DFT results

formula	space group	method	result
hexagonal BaPd2Au3	P6/mmm	r²SCAN	interband ε2 (3 eV) 11; interband ε2 (5 eV) 4.1
Ba3CaAl8	R3m	r²SCAN	interband ε2 (3 eV) 13; interband ε2 (5 eV) 4.8
cubic ScMgPdGa	F-43m	r²SCAN	interband ε2 (3 eV) 10; interband ε2 (5 eV) 12
tetragonal HfPd6Au2	P42/mnm	r²SCAN	interband ε2 (3 eV) 17; interband ε2 (5 eV) 5.9
orthorhombic Ba3Pd2Sb3	Cmcm	r²SCAN+rVV10	interband ε2 (0.5 eV) 12; interband ε2 (0.75 eV) 5.6; interband ε2 (1 eV) 5.5; interband ε2 (1.25 eV) 9.3; interband ε2 (1.5 eV) 12; interband ε2 (2 eV) 12
tetragonal La2Pd4AuP3	P-4m2	r²SCAN	interband ε2 (3 eV) 11; interband ε2 (5 eV) 7.7
tetragonal MgNiAl5	P4/mmm	r²SCAN	interband ε2 (3 eV) 16; interband ε2 (5 eV) 4.4
rhombohedral Y2SiTe	R-3m	r²SCAN+rVV10	interband ε2 (3 eV) 8.8; interband ε2 (5 eV) 10
tetragonal PtAsBr	P42/mmc	r²SCAN+rVV10	interband ε2 (3 eV) 9.1; interband ε2 (5 eV) 6.5
orthorhombic ScGe3	Cmcm	r²SCAN	interband ε2 (0.5 eV) 69; interband ε2 (0.75 eV) 45; interband ε2 (1 eV) 39; interband ε2 (1.25 eV) 37; interband ε2 (1.5 eV) 37; interband ε2 (2 eV) 26
monoclinic CaAu6Sb2	C2/m	r²SCAN	interband ε2 (0.5 eV) 38; interband ε2 (0.75 eV) 43; interband ε2 (1 eV) 46; interband ε2 (1.25 eV) 36; interband ε2 (1.5 eV) 29; interband ε2 (2 eV) 21
tetragonal La5BiS4	I4/mmm	r²SCAN+rVV10	interband ε2 (0.5 eV) 34; interband ε2 (0.75 eV) 10; interband ε2 (1 eV) 5.6; interband ε2 (1.25 eV) 3.4; interband ε2 (1.5 eV) 2.9; interband ε2 (2 eV) 3.2